Computed values

a-SiO2 with a free-OH surface coverage of 1.4 groups/nm², etch step (*O)3SiF + H2O(g) → (*O)2SiF(OH) + *OH (H2O breaking the Si-O back bond), cleavage of the 1.66 Å bond of the Si initially coordinated by F at 1.58 Å and O at 1.62, 1.64 and 1.66 Å, cell area 1.45 nm² | r2SCAN+rVV10 (remark: one patch of a glass that a learned potential made; one site of one small amorphous model; the surface is metastable, as it has a lower form; charges from the smooth valence density) | q_Bader(reacting Si) at the TS: 3.25 e | q_Bader(reacting H) at the TS: 0.69 e